Calculated properties

amorphous HfO₂ capacitor with TiN(001) electrodes and 5.2 excess O atoms per nm², Hf atom (bonded to 7 O at 2.03 to 2.82 Å; 3.0 Å from the defect's centre; 2.8 Å into the amorphous HfO2 from the electrode's outer plane) at F on N's site (in the electrode's outer plane) in a stack; DFT-r2SCAN (remark: one small model of the interface; the stack has a lower, rebuilt form; includes a wider rearrangement of the stack; atoms move off their sites); Bader atomic charge Q_B(Hf) in the electronic ground state: 2.73 e; electron gain on the core-hole atom in bands within about 1 eV of the Fermi level: 0.40
amorphous Al2O3 with 7.2 OH per nm², Mo(CO)6 adsorbed on a full inhibitor layer of butanoic acid (bound by nPrCOOH + OH* → C4H7O2* + H2O; 4.5 per nm²), less one molecule per cell,, 1.11 nm² cell; transition-state theory on ωB97M-V//r2SCAN+rVV10 (remark: not checked against measurements; one patch of a glass that a learned potential made; the reference layer relaxed to a lower form; the slab has a lower form; with estimated vibrations); activation energy of non-dissociative desorption at 250 °C (Arrhenius): 0.86 eV; log10[k_des,mol (s⁻¹)] at 150 °C: 6.1; log10[k_des,mol (s⁻¹)] at 250 °C: 8.1; log10[k_des,mol (s⁻¹)] at 350 °C: 9.4
a-In–Ga–Zn–O with cation ratio In:Ga:Zn = 2:1:1, Ga atom (neighbours O at 1.83, 1.87 and 1.92 Å; H at 1.60 Å; nearest metal In at 2.97 Å; 1.6 Å from the defect) at an O vacancy holding one H (charge +1; as H on metal; the missing O was bonded to 1 In, 1 Ga and 1 Zn; nearest metals Ga at 1.8 Å, In at 2.3 Å, Zn at 2.6 Å, Ga at 3.3 Å and Zn at 3.5 Å); HSE06 on r2SCAN geometries (remark: such values missed their lab check; a learned potential made the glass); gallium-71 quadrupolar coupling C_Q: 22.2 MHz; η_Q: 0.49
hexagonal lanthana [P-3m1], Nb incorporated on the La sublattice (Nb_La); DFT-r2SCAN (remark: the spin is unsure); unpaired-electron count n_unp at a net charge of +2: 0.0; unpaired-electron count n_unp at a net charge of +1: 1; unpaired-electron count n_unp at a net charge of -1: 1; unpaired-electron count n_unp at a net charge of -2: 0.0; on-site magnetic moment of Nb in the +1 charge state, integrated over the PAW sphere: 0.59 Bohr magnetons; on-site magnetic moment of Nb in the -1 charge state, integrated over the PAW sphere: 0.64 Bohr magnetons